First-principles data

| crystal | space group | functional | E_form [eV atom⁻¹] |
|---|---|---|---|
| AgHgCdTe₃ | P1̄, no. 2 | r²SCAN+rVV10 | -0.2 |